HSE06 on r2SCAN geometries gives a Ga atom (neighbours O at 1.81, 1.85 and 1.88 Å; H at 1.56 Å; nearest metal Ga at 3.08 Å; 1.56 Å from the defect) at an O vacancy holding one H (charge 0; as H on metal; the missing O was bonded to 3 Ga; nearest metals Ga at 1.9 Å, Ga at 2.1 Å, Ga at 2.3 Å, Ga at 3.1 Å and Ga at 3.1 Å) in Ga2O3 (amorphous) (remark: not checked against measurements; a learned potential made the glass; this method's Ga and In couplings were 30 to 70% too small in two measured radicals; the isotropic part lacks core polarization; this form is never the stable one in HSE06) an isotropic hyperfine parameter for ⁶⁹Ga of 399 MHz, a ⁶⁹Ga principal hyperfine coupling (smallest in magnitude) of 388 MHz, an intermediate-magnitude ⁶⁹Ga A-tensor principal component of 388 MHz and a ⁶⁹Ga hyperfine tensor eigenvalue of greatest magnitude of 422 MHz.
r2SCAN meta-GGA predicts that a Ga atom (neighbours O at 1.85, 1.85 and 1.85 Å; nearest metal Ga at 2.78 Å; 1.99 Å from the defect) with the most spin in its sphere at an O vacancy (charge +1; the missing O was bonded to 3 Ga; nearest metals Ga at 1.9 Å, Ga at 2.0 Å, Ga at 2.4 Å, Ga at 2.9 Å and In at 3.7 Å) in amorphous InGaO_x (In/Ga = 1/5) (remark: not checked against measurements; a learned potential made the glass; this method's Ga and In couplings were 30 to 70% too small in two measured radicals; the isotropic part lacks core polarization; this form is never the stable one in HSE06) has an isotropic hyperfine parameter for ⁶⁹Ga of 1299 MHz, a ⁶⁹Ga principal hyperfine coupling (smallest in magnitude) of 1242 MHz, an intermediate-magnitude ⁶⁹Ga A-tensor principal component of 1246 MHz and a ⁶⁹Ga hyperfine tensor eigenvalue of greatest magnitude of 1409 MHz.